First-principles data

compound	symmetry	theory	result
CaLa2Pd	Cmcm	DFT-r2SCAN	worst-axis ρ_0λ 34.8 ×10⁻¹⁶ Ω m²; degree of transport spin polarisation 3 %
BaGeLi2S2Se2	C2	DFT-r2SCAN	electron effective mass 0.44 m_0